[MACE-MPA-0 (machine-learned potential)] AlInGaAs3 in Cc: bulk modulus = 62 GPa
[DFT (PBE)] PbAl2SnO6 in R3: bulk modulus = 147 GPa
[MACE-MPA-0 (machine-learned potential)] InGa6Sb7 in Imm2, orthorhombic: bulk modulus = 48 GPa
[DFT (PBEsol)] ordered HgTe0.5S0.5 in P-4m2, tetragonal: bulk modulus = 49 GPa
[MACE-MPA-0+D3(BJ) (machine-learned potential)] Bi2Sb6SeS5Te6 in Pm, monoclinic: bulk modulus = 36 GPa
[MACE-MPA-0 (machine-learned potential)] Co3RuSi8 in Pm-3m, cubic: bulk modulus = 176 GPa
[DFT (PBEsol)] Sr2ZrSnO6 in P4/mmm: bulk modulus = 162 GPa
[MACE-MPA-0 (machine-learned potential)] La2HfTiO7 in Imma, orthorhombic: bulk modulus = 179 GPa
[GFN1-xTB (tight binding)] AlInGa4P4As2 in Cm, monoclinic: bulk modulus = 68 GPa
[DFT (PBE)] Mg5Al3 in Amm2, orthorhombic: bulk modulus = 48 GPa
[PET-OMat-S (machine-learned potential)] zinc-blende GaSb: bulk modulus = 46 GPa [expt.: bulk modulus = 57 GPa (zincblende)]
[MACE-MPA-0 (machine-learned potential)] Hf8C5 in R-3m, rhombohedral: bulk modulus = 187 GPa
[DFT-LDA] cubic BaTiO3 in Pm-3m, cubic: bulk modulus = 195 GPa [expt.: bulk modulus = 200 GPa (cubic perovskite)]
[PET-OMat-S (machine-learned potential)] InGa7Al2As10 in Pm, monoclinic: bulk modulus = 59 GPa
[PET-OMAD-S (machine-learned potential)] TiMo3CN3 in P3m1, trigonal: bulk modulus = 304 GPa
[PET-MAD-S 1.6 (machine-learned potential)] NaAgSc2TeSe3 in Pmmm: bulk modulus = 79 GPa
[MACE-MPA-0 (machine-learned potential)] Ba2BiSbO4Cl2 in Amm2, orthorhombic: bulk modulus = 35 GPa
[SevenNet-l3i5 (machine-learned potential)] Be2LaYO5 in Cc, monoclinic: bulk modulus = 137 GPa
[PET-OMat-S (machine-learned potential)] ordered CaTe0.75Se0.25 in Pm-3m, cubic: bulk modulus = 37 GPa
[DFT (PBE)] Cd3Hg2ZnTe6 in P3m1, trigonal: bulk modulus = 34 GPa
[DFT-LDA] cubic BaZrO3 in Pm-3m: bulk modulus = 175 GPa
[SevenNet-0 (machine-learned potential)] Al in Fm-3m: bulk modulus = 81 GPa [expt.: bulk modulus = 75 GPa (293 K)]
[SevenNet-l3i5 (machine-learned potential)] ordered PdGe0.5Si0.5 in Pmn2_1, orthorhombic: bulk modulus = 136 GPa
[SevenNet-0 (machine-learned potential)] Ca4Li7Al in P2/m, monoclinic: bulk modulus = 21 GPa
[DFT (PBEsol)] Ru3Rh in Pm-3m, cubic: bulk modulus = 334 GPa
[MACE-MPA-0 (machine-learned potential)] ThFe2CSi in Cmcm: bulk modulus = 151 GPa
[PET-MAD-S 1.6 (machine-learned potential)] ordered PdTe0.5S1.5 in Pc, monoclinic (remark: doubtful: it relaxed to a cell whose proportions differ from the given one's by over 8%): bulk modulus = 38 GPa
[SevenNet-0 (machine-learned potential)] Ta2CSe in P-6m2, hexagonal: bulk modulus = 248 GPa
[PET-OMAD-S (machine-learned potential)] Cs4SnPbCl12 in P4/mmm, tetragonal: bulk modulus = 10 GPa
[MACE-MPA-0 (machine-learned potential)] MgCdCr4Se8 in F-43m, cubic: bulk modulus = 65 GPa
[PET-MAD-S 1.6 (machine-learned potential)] Al4PSbAs2 in Cm, monoclinic: bulk modulus = 65 GPa
[DFT (PBE)] BaCuNiAs2 in I-4m2, tetragonal: bulk modulus = 63 GPa